First-principles data

| Crystal | Space group | Functional | Remark | net magnetization [μB per atom] |
|---|---|---|---|---|
| SnGe<sub>7</sub>Te<sub>8</sub> | No. 160 | r²SCAN+rVV10 | - | 0.0 |
| LiB5C27N4 | Pmm2 | r²SCAN | - | 0.0 |
| NaAgSnTe<sub>2</sub> | No. 62 | r²SCAN+rVV10 | - | 0.0 |
| CuInSi<sub>4</sub>P<sub>4</sub> | No. 1 | r²SCAN | - | 0.0 |
| Li<sub>11</sub>AuMo<sub>6</sub>O<sub>24</sub> | No. 1 | HSE | - | 0.0 |
| Zn<sub>2</sub>Al<sub>2</sub>Se<sub>5</sub> | No. 4 | HSEsol | - | 0.0 |
| CaCoRuSi<sub>2</sub> | No. 67 | r²SCAN | - | 0.0 |
| Mg7MnScGa8Al7O32 | P1 | r²SCAN | the magnetic order is undecided | 0.1 |
| α-strontium metatantalate | - | HSE | - | 0.0 |
| Sr<sub>3</sub>BeO<sub>4</sub> | No. 167 | r²SCAN | - | 0.0 |
| Ca<sub>6</sub>Mg<sub>23</sub> | No. 225 | BEEF-vdW | - | 0.0 |
| epsilon-niobium nitride | - | r²SCAN | - | 0.0 |